Simulation summary

With r2SCAN, we obtain for AlN [P63/mmc] (started as NiAs type) an energy relative to the P63/mmc structure of 235.3 meV/atom. With rev-vdW-DF2, we obtain for C [R-3m] (started as R-3m (form 1)) an energy relative to the P63/mmc structure of 3.92 meV/atom. With MACE-MPA-0+D3(BJ) (machine-learned potential), we obtain for BaH<sub>2</sub> [P4<sub>2</sub>/mnm] an energy relative to the P63/mmc structure of 217.8 meV/atom. With r2SCAN, we obtain for NiSb [Fm-3m] (remark: doubtful: it includes the strain energy of another functional's geometry) an energy relative to the P63/mmc structure of 304.6 meV/atom. With PET-OMat-S (machine-learned potential), we obtain for zinc blende NbN an energy relative to the P63/mmc structure of 359.9 meV/atom. With optB88-vdW, we obtain for rock salt BN an energy relative to the P63/mmc structure of 1772 meV/atom. Calculations on cubic SrTiO3 [Pm-3m] with LDA (remark: doubtful: it includes the strain energy of another functional's geometry) yield an energy relative to the P63/mmc structure of -54.48 meV/atom. Calculations on InSe [P63/mmc] (started as wurtzite) with r2SCAN (remark: doubtful: it includes the strain energy of another functional's geometry) yield an energy relative to the P63/mmc structure of 230.6 meV/atom. With SevenNet-l3i5 (machine-learned potential), we obtain for zinc blende MnSb an energy relative to the P63/mmc structure of 425.8 meV/atom. With r2SCAN, we obtain for GaTe [R3m] (remark: doubtful: it includes the strain energy of another functional's geometry) an energy relative to the P63/mmc structure of -0.05 meV/atom. Calculations on FeAs [Fm-3m] with AM05 (remark: not the ground state; doubtful: it includes the strain energy of another functional's geometry) yield an energy relative to the P63/mmc structure of 417.4 meV/atom. Calculations on InS [P6<sub>3</sub>/mmc] (started as NiAs type) with PET-OMat-S (machine-learned potential) (remark: doubtful: it includes the strain energy of another functional's geometry) yield an energy relative to the P63/mmc structure of 193.2 meV/atom.